DFT results

With r2SCAN, we obtain for GaCr₅Se₈ (space group F4̄3m) an average atomic basin volume of gallium from Bader analysis of 15.6 Å3, an average atomic basin volume of chromium from Bader analysis of 11.9 Å3 and an average atomic basin volume of selenium from Bader analysis of 28.0 Å3.
With r2SCAN, we obtain for Ir₅Ga₂Si (space group Pbam) an unscreened plasma energy of the conduction electrons of 3.11 eV, a minimum Drude plasma frequency over polarization directions of 2.37 eV, a solar absorptance α_s (opaque) of 43 %, a T_lum (film thickness 10 nm) of 15 %, a width of the hyperbolic frequency range of 0.00 eV and an absorptive part ε_2 of the interband dielectric function averaged from 800 to 2500 nm of 34.
With r2SCAN, we obtain for Hf2C (space group Pnma) a small-sphere absorption in water over the 400–700 nm range of 17 μm²/μm³ and a small-sphere absorption in water over the 700–1350 nm range of 8.3 μm²/μm³.
Calculations on LiMnI3 (space group C2/m) with HSE06 yield a calculated band-gap energy of 4.19 eV.
With r2SCAN, we obtain for VCu5Zn4 (space group P4/mmm) a K_0 of 136 GPa.
Calculations on KYHgSe₃ (space group Cmcm) with r2SCAN+rVV10 yield a formation energy of -1.42 eV/atom.
Calculations on Mg₃Ag₂Au (space group P3̄m1) with r2SCAN (remark: metallic, and in good metals electrons carry most of the heat) yield a B/G ratio of 2.42, a longitudinal acoustic velocity of 4.00 km s⁻¹, a transverse wave speed c_T of 2.06 km s⁻¹, a Debye-averaged speed of sound of 2.31 km s⁻¹, a Debye temperature θ_D of 263 K and a glass limit of κ_lat of 0.66 W/mK.
Calculations on Sr₂MgCu₃As₄ (space group P4̄m2) with r2SCAN yield a Sr 4d contribution to N(E_F) in states per eV per Sr atom of 0.081, a Cu 3d contribution to N(E_F) in states per eV per Cu atom of 0.093, an As 4s contribution to N(E_F) in states per eV per As atom of 0.020 and an As 4p contribution to N(E_F) in states per eV per As atom of 0.20.
With HSE06, we obtain for Na₃CeY₂O₆ (space group C2/m) a largest absolute integrated magnetization in any Ce atomic sphere of 0.93 μB.
Calculations on A15 Zr3Sn (space group Pm-3n) with r2SCAN (remark: metallic, and in good metals electrons carry most of the heat) yield a B/G ratio of 2.20, a longitudinal acoustic velocity of 4.84 km s⁻¹, a transverse wave speed c_T of 2.58 km s⁻¹, a Debye-averaged speed of sound of 2.88 km s⁻¹, a Debye temperature θ_D of 304 K and a glass limit of κ_lat of 0.70 W/mK.
Calculations on Y₃CoZn₂ (space group Pnma) with r2SCAN yield an avg. Bader charge (Y) of 1.42 e, an avg. Bader charge (Co) of -1.57 e and an avg. Bader charge (Zn) of -1.35 e.
Calculations on the 119Sn Mössbauer spectrum of Co₃Sn₅Sb (space group P2/m) with r2SCAN yield a mean isomer shift δ with respect to CaSnO₃ or SnO₂ of 2.25 mm/s.